Computed values

Calculations on Ba4TeSe3 [Pmmm] with r2SCAN with spin–orbit coupling yield a thermoelectric power of the undoped crystal parallel to the a axis at 900 K of -529 μV/K, an undoped b-axis Seebeck coefficient at 900 K of -348 μV/K and a S_c (undoped, 900 K) of -666 μV/K.